Simulation summary

Formula & Space group & Case & Theory & Remark & Defect formation energy [eV] \\
\hline
Mg$_{3}$RhPt$_{2}$ & P-3m1, No. 164 & neutral Pt antisite on the Mg site (PtMg) (next to 7 Pt and 1 Rh), relative to the pure elements, supercell of 48 atoms & hybrid DFT (HSE06) & doubtful: it includes the strain energy of another functional's geometry & 1.96 \\